formula & space group & method & result \\
\hline
MnCl2·2H2O & C2/m & r2SCAN+U+rVV10 & Mn 3d orbital occupancy per atom 5.2; Mn 3d-band center vs. VBM (occupied states) -2.35 eV; O 2p orbital occupancy per atom 5.1; O 2p-band center vs. VBM (occupied states) -5.03 eV; H 1s orbital occupancy per atom 0.4; H 1s-band center vs. VBM (occupied states) -7.84 eV \\
RbCuPS4 & I4/mcm & r2SCAN+rVV10 & ratio of bulk modulus to shear modulus 2.30; longitudinal acoustic velocity 3.32 km s⁻¹; shear wave velocity 1.74 km s⁻¹; average sound velocity 1.95 km s⁻¹; Debye temperature 190 K; minimum phonon thermal conductivity 0.41 W/m-K \\
Rb3Sr2PaSe6 & C2/m & r2SCAN+rVV10 & principal component of the electric field gradient at the strontium site 2.33 ×10²¹ V/m²; EFG asymmetry (Sr) 0.13; absolute value of the nuclear quadrupole coupling constant of strontium 17.2 MHz; position of the highest-frequency peak in the strontium NQR spectrum 2.85 MHz; principal component of the electric field gradient at the protactinium site 3.27 ×10²¹ V/m²; EFG asymmetry (Pa) 0.05 \\
TlCuHfSeS2 & Cmcm & r²SCAN & electron effective mass along [100] 0.31 mₑ; me*[001] 1.5 mₑ; conduction-band effective mass along b 3.8 mₑ \\
CsTlSeO3 & P-3m1 & r²SCAN & formation energy -1.25 eV atom⁻¹ \\
La2Zn5Ga3 & Ibam & r²SCAN & real dielectric function ε1(633 nm) 2.1; imaginary part of the dielectric constant at a wavelength of 633 nm 22 \\
Ca3Hf3WN8 & R-3m & r²SCAN & Hf 5d orbital occupancy per atom 2.0; Hf 5d-band center vs. VBM (occupied states) -3.20 eV; W 5d orbital occupancy per atom 3.4; W 5d-band center vs. VBM (occupied states) -4.22 eV; N 2p orbital occupancy per atom 4.3; N 2p-band center vs. VBM (occupied states) -2.52 eV \\
Mg2HfPd9 & P4/mmm & r²SCAN & product of resistivity and electron mean free path along the least favourable axis 14.0 ×10⁻¹⁶ Ω m² \\